Formula & Space group & System & Theory & Remark & Result & experiment \\
\hline
PtRu & R$\bar{3}$m, rhombohedral & ruthenium-site palladium, +1% (0001) biaxial strain ({111} of the parent cubic lattice), 1 out of 16 replaced & PBEsol & - & D(E) averaged from about 0.4 eV below to about 0.4 eV above E$_F$ 1.280 states/eV per atom & - \\
MoN$_2$W & P3m1, trigonal & neutral vacant nitrogen site (next to 1 Mo and 3 W), calculated in a cell of 36 atoms & r2SCAN & - & D(E) averaged from about 0.4 eV below to about 0.4 eV above E$_F$ 0.645 states/eV per atom & - \\
Si$_2$TaTi & R$\bar{3}$m, rhombohedral & tantalum-site zirconium, x_Zr = 14.3% & PBE & - & D(E) averaged from about 0.4 eV below to about 0.4 eV above E$_F$ 0.536 states/eV per atom & - \\
B2 RuAl & Pm-3m & - & LDA & - & D(E) averaged from about 0.4 eV below to about 0.4 eV above E$_F$ 0.732 states/eV per atom & - \\
B$_3$Re$_7$ & P6$_3$mc, hexagonal & neutral vacant boron site, calculated in a cell of 40 atoms & r2SCAN & - & D(E) averaged from about 0.4 eV below to about 0.4 eV above E$_F$ 0.510 states/eV per atom & - \\
bcc potassium metal & - & - & PBEsol & - & D(E) averaged from about 0.4 eV below to about 0.4 eV above E$_F$ 0.752 states/eV per atom; Drude ħω_p (rms average over x, y and z) 4.248 eV; direction-averaged ρλ 21.62 10⁻¹⁶ Ω m² & plasma energy = 3.94 eV (from optical plasma edge, core polarisation neglected) \\
double perovskite Ba$_2$CaO$_6$Os & - & neutral vacant barium site, calculated in a cell of 30 atoms & PBEsol & doubtful & D(E) averaged from about 0.4 eV below to about 0.4 eV above E$_F$ 0.461 states/eV per atom & - \\
GST-124 & R$\bar{3}$m, rhombohedral & neutral tellurium self-interstitial, calculated in a cell of 28 atoms & PBEsol & - & D(E) averaged from about 0.4 eV below to about 0.4 eV above E$_F$ 0.477 states/eV per atom & - \\
MoO$_8$V$_2$W & P1, triclinic & - & SCAN & - & D(E) averaged from about 0.4 eV below to about 0.4 eV above E$_F$ 0.386 states/eV per atom & - \\
MgCNi3 & Pm-3m & P substituting for C, 1 in 8 & PBEsol & - & D(E) averaged from about 0.4 eV below to about 0.4 eV above E$_F$ 0.577 states/eV per atom & - \\
α-stannous oxide & P4/nmm, tetragonal & oxygen-site nitrogen, 25% N-doped, under +1.2% (001) epitaxial strain & rev-vdW-DF2 & - & D(E) averaged from about 0.4 eV below to about 0.4 eV above E$_F$ 0.211 states/eV per atom & - \\
titanium(II) selenide (010) & Pnma, orthorhombic & 5.1 Å slab & PBEsol & - & D(E) averaged from about 0.4 eV below to about 0.4 eV above E$_F$ 0.919 states/eV per atom & - \\
B2 cobalt monoaluminide & Pm$\bar{3}$m, cubic & neutral vacant cobalt site, calculated in a cell of 32 atoms & LDA & - & D(E) averaged from about 0.4 eV below to about 0.4 eV above E$_F$ 0.451 states/eV per atom & - \\
AlAsGaN & P3m1, trigonal & - & PBE+D4 & doubtful & D(E) averaged from about 0.4 eV below to about 0.4 eV above E$_F$ 0.119 states/eV per atom & - \\
nonacobalt octasulfide & I4/mmm, tetragonal & sulfur-site phosphorus (4-fold site), substitution level 1/16 & PBE & - & D(E) averaged from about 0.4 eV below to about 0.4 eV above E$_F$ 0.454 states/eV per atom & - \\
KLaFeTaO6 & P4mm & neutral O vacancy (site 2 of 4), 30-atom cell & AM05 & not the ground state & D(E) averaged from about 0.4 eV below to about 0.4 eV above E$_F$ 0.282 states/eV per atom; spin polarization around the Fermi energy -76.92 %; net spin magnetisation per cell 11.12 μ_B; largest local spin magnetic moment μ$_{spin}$ 3.629 μ_B & - \\
hexagonal close-packed aluminium (10$\bar{1}$0) & - & 4.9 Å slab & revPBE & - & D(E) averaged from about 0.4 eV below to about 0.4 eV above E$_F$ 0.490 states/eV per atom & - \\
Ni8CO & P4/mmm & - & PBEsol & doubtful & D(E) averaged from about 0.4 eV below to about 0.4 eV above E$_F$ 1.284 states/eV per atom; spin polarization around the Fermi energy -40.88 % & - \\
TaNb3AsP3 & Cm & - & LAK & - & D(E) averaged from about 0.4 eV below to about 0.4 eV above E$_F$ 0.201 states/eV per atom & - \\
Mn$_3$NiTe$_4$ & P2/m, monoclinic & tellurium-site antimony (next to 5 Mn and 1 Ni), x_Sb = 25% & PBEsol & - & D(E) averaged from about 0.4 eV below to about 0.4 eV above E$_F$ 0.685 states/eV per atom; spin polarization around the Fermi energy -12.18 %; net spin magnetisation per cell 10.44 μ_B; largest local spin magnetic moment μ$_{spin}$ 3.886 μ_B & - \\
Ge$_3$Si$_4$Sn & P3m1, trigonal & tin-site arsenic, substitution level 1/4 & LDA & - & D(E) averaged from about 0.4 eV below to about 0.4 eV above E$_F$ 0.146 states/eV per atom & - \\
HfN$_3$Zr$_2$ & I4/mmm, tetragonal & nitrogen-site phosphorus (next to 1 Hf and 5 Zr), substitution level 1/15 & PBE & - & D(E) averaged from about 0.4 eV below to about 0.4 eV above E$_F$ 0.333 states/eV per atom & - \\
Si$_4$TaTi$_3$ & Pmmm, orthorhombic & tantalum-site tungsten, substitution level 1/4 & PBE & - & D(E) averaged from about 0.4 eV below to about 0.4 eV above E$_F$ 0.611 states/eV per atom & - \\
Al$_4$CoCu$_2$Ir & P4mm, tetragonal & - & WC & - & D(E) averaged from about 0.4 eV below to about 0.4 eV above E$_F$ 0.302 states/eV per atom; spin polarization around the Fermi energy 1.97 %; largest local spin magnetic moment μ$_{spin}$ 0.534 μ_B & - \\
AgCu$_2$Sn & P$\bar{6}$m2, hexagonal & tin-site indium, substitution level 1/8 & LDA & - & D(E) averaged from about 0.4 eV below to about 0.4 eV above E$_F$ 0.401 states/eV per atom & - \\
GaAl2As3 & C2/m & neutral As-on-Ga antisite, 30-atom cell & r2SCAN & - & D(E) averaged from about 0.4 eV below to about 0.4 eV above E$_F$ 0.371 states/eV per atom & - \\
Ru5CuAl6 & Cmmm & - & PBEsol & - & D(E) averaged from about 0.4 eV below to about 0.4 eV above E$_F$ 0.493 states/eV per atom & - \\
LiO$_2$Ti & P4/mmm, tetragonal & - & PBE & - & D(E) averaged from about 0.4 eV below to about 0.4 eV above E$_F$ 0.302 states/eV per atom & - \\
Ru$_3$TaTi$_2$ & P4/mmm, tetragonal & neutral ruthenium antisite on the titanium site, calculated in a cell of 24 atoms & LDA & - & D(E) averaged from about 0.4 eV below to about 0.4 eV above E$_F$ 0.698 states/eV per atom & - \\
NiO$_2$Sr & Cmcm, orthorhombic & - & PBEsol & - & D(E) averaged from about 0.4 eV below to about 0.4 eV above E$_F$ 0.407 states/eV per atom; spin polarization around the Fermi energy -20.60 %; largest local spin magnetic moment μ$_{spin}$ 0.314 μ_B & - \\
NbPS & C2/m, monoclinic & - & PBEsol & doubtful: the average over energy may be far from the value at the Fermi level itself, and can even change the other way & D(E) averaged from about 0.4 eV below to about 0.4 eV above E$_F$ 0.518 states/eV per atom & - \\
CN$_3$Zr$_4$ & P4/mmm, tetragonal & neutral vacant nitrogen site (site 2 of 2), (001)-oriented, in-plane biaxial strain of +2.4%, supercell size 32 atoms & PBE & - & D(E) averaged from about 0.4 eV below to about 0.4 eV above E$_F$ 0.307 states/eV per atom & - \\